DFT results

In₄Al₃As₄Sb₃ (Cm, #8), neutral indium vacancy (next to 3 As and 1 Sb), supercell of 42 atoms by DFT-HSE06 (remark: doubtful: the moment doesn't fit the electron count, so bands are partly filled on this k-mesh) -> calculated energy of the lowest unoccupied state relative to the highest occupied state 0.000 eV, net μ_spin per cell 0.500 μB, max. atomic spin moment ms 0.086 μB
Ga2AsSb (Cm), Zn substituting for Ga (site 4 of 8), 1 in 24 by DFT-HSE06 -> calculated energy of the lowest unoccupied state relative to the highest occupied state 0.000 eV
tantalum phosphide (I4₁md, #109), substitutional molybdenum on the tantalum site, sublattice concentration 1/18 by DFT-HSE06 -> calculated energy of the lowest unoccupied state relative to the highest occupied state 0.000 eV
In2Ga2PAs3 (Pm), neutral As-on-In antisite (site 2 of 4), 32-atom cell by DFT-HSE06 -> calculated energy of the lowest unoccupied state relative to the highest occupied state 0.000 eV
Ga₄AsSb₃ (Cm, #8), substitutional aluminum on the gallium site (site 2 of 6), dopant: Al, 12.5% by DFT (LDA) -> calculated energy of the lowest unoccupied state relative to the highest occupied state 0.000 eV
Pb₅Sn₂Se₇ (Immm, #71), neutral selenium vacancy (site 3 of 4), supercell of 28 atoms by DFT-HSE06 -> calculated energy of the lowest unoccupied state relative to the highest occupied state 0.119 eV
Ga7AlAs2Sb6 (Pm), neutral Sb vacancy (site 5 of 6), 32-atom cell by DFT-r2SCAN -> calculated energy of the lowest unoccupied state relative to the highest occupied state 0.000 eV
Pb₃CdTe₄ (Cmmm, #65) by DFT-HSE06 -> calculated energy of the lowest unoccupied state relative to the highest occupied state 0.069 eV
Nb₃Ni₅Sb₅ (C2, #5), substitutional manganese on the niobium site (site 1 of 2), sublattice concentration 1/6 by DFT-PBEsol (remark: doubtful: it relaxed to a cell whose proportions differ from the given one's by over 8%) -> calculated energy of the lowest unoccupied state relative to the highest occupied state 0.000 eV
MgHfIr₂ (P4/mmm, #123), substitutional cadmium on the magnesium site, sublattice concentration 1/8 by DFT-HSE06 -> calculated energy of the lowest unoccupied state relative to the highest occupied state 0.000 eV
CdHg₅Te₆ (P3m1, #156), neutral tellurium vacancy (site 4 of 6), supercell of 36 atoms by DFT-HSE06 -> calculated energy of the lowest unoccupied state relative to the highest occupied state 0.079 eV
La₅Y₃Sb₈ (R3̄m, #166), neutral lanthanum vacancy (site 3 of 3), supercell of 32 atoms by DFT-r2SCAN -> calculated energy of the lowest unoccupied state relative to the highest occupied state 0.000 eV
In5AlP5Sb (P3m1) by r²SCAN+D3(BJ)-ATM -> calculated energy of the lowest unoccupied state relative to the highest occupied state 0.000 eV
Pb₆S₂Se₃Te (C2/m, #12), substitutional phosphorus on the sulfur site, dopant: P, 12.5% by SOGGA -> calculated energy of the lowest unoccupied state relative to the highest occupied state 0.000 eV
InAl₇As₈ (Pmm2, #25), neutral arsenic vacancy (site 2 of 6), supercell of 32 atoms by DFT-r2SCAN -> calculated energy of the lowest unoccupied state relative to the highest occupied state 0.000 eV
Ca₂GeP₂ (Cmc2₁, #36) by DFT-PBEsol -> calculated energy of the lowest unoccupied state relative to the highest occupied state 0.063 eV
Pb5Sn2S5Se2 (Cm), Ga substituting for Pb (site 1 of 5), 1 in 15 by DFT-PBEsol -> calculated energy of the lowest unoccupied state relative to the highest occupied state 0.000 eV
Rb₂Ag₂SeTe (P6̄m2, #187), neutral silver antisite on the tellurium site, supercell of 24 atoms by DFT-PBEsol -> calculated energy of the lowest unoccupied state relative to the highest occupied state 0.000 eV
Hf₂Sn₂S₅Se₃ (P3m1, #156), substitutional iodine on the sulfur site (site 4 of 5), sublattice concentration 1/15 by vdW-DF-cx -> calculated energy of the lowest unoccupied state relative to the highest occupied state 0.000 eV
W₂MoVTe₈ (P3m1, #156) by DFT-HSE06 (remark: doubtful: the moment doesn't fit the electron count, so bands are partly filled on this k-mesh) -> calculated energy of the lowest unoccupied state relative to the highest occupied state 0.000 eV, max. atomic spin moment ms 1.828 μB
Ga3Al2BAs6 (P1), Cd substituting for Al (site 1 of 2), 1 in 4 by DFT-PBEsol -> calculated energy of the lowest unoccupied state relative to the highest occupied state 0.000 eV
Zn₂GeSiN₄ (Pm, #6), neutral germanium antisite on the zinc site (4-fold site), supercell of 32 atoms by CAM-B3LYP -> calculated energy of the lowest unoccupied state relative to the highest occupied state 3.877 eV
Pb₆Sn₂Se₃Te₅ (Amm2, #38) by HSEsol -> calculated energy of the lowest unoccupied state relative to the highest occupied state 0.156 eV
Ta₂Nb₅MoAsP₇ (P1, #1), well-separated dopants by DFT-HSE06 -> calculated energy of the lowest unoccupied state relative to the highest occupied state 0.000 eV
ZrTiSnS6 (P3m1), Ta substituting for Ti, 1 in 4 by r²SCAN+rVV10 -> calculated energy of the lowest unoccupied state relative to the highest occupied state 0.000 eV
In₃GaP₂As₂ (Fmm2, #42), neutral gallium self-interstitial, supercell of 32 atoms by DFT-PBEsol -> calculated energy of the lowest unoccupied state relative to the highest occupied state 0.000 eV
CsMnO₆At (P312, #149), neutral interstitial lithium atom, supercell of 27 atoms by HSEsol -> calculated energy of the lowest unoccupied state relative to the highest occupied state 0.000 eV, net μ_spin per cell 8 μB, max. atomic spin moment ms 2.862 μB
Ga₈AsSb₇ (P2, #3) by DFT (LDA) -> calculated energy of the lowest unoccupied state relative to the highest occupied state 0.000 eV
Mn₂CoAl (F4̄3m, #216), substitutional sodium on the manganese site (next to 4 Co and 4 Mn), sublattice concentration 1/16 by DFT-HSE06 (remark: doubtful: the moment doesn't fit the electron count, so bands are partly filled on this k-mesh) -> calculated energy of the lowest unoccupied state relative to the highest occupied state 0.000 eV, net μ_spin per cell 62.25 μB, max. atomic spin moment ms 3.798 μB
indium nitride by r²SCAN+D4 -> calculated energy of the lowest unoccupied state relative to the highest occupied state 0.102 eV
La₂ScFeO₆ (P1̄, #2), neutral lanthanum vacancy, supercell of 30 atoms by DFT-HSE06 (remark: not the ground state) -> calculated energy of the lowest unoccupied state relative to the highest occupied state 1.425 eV, net μ_spin per cell 12 μB, max. atomic spin moment ms 3.447 μB
In₈P₃As₅ (R3m, #160), neutral indium vacancy (site 5 of 8), supercell of 48 atoms by DFT-PBEsol (remark: doubtful: the moment doesn't fit the electron count, so bands are partly filled on this k-mesh) -> calculated energy of the lowest unoccupied state relative to the highest occupied state 0.000 eV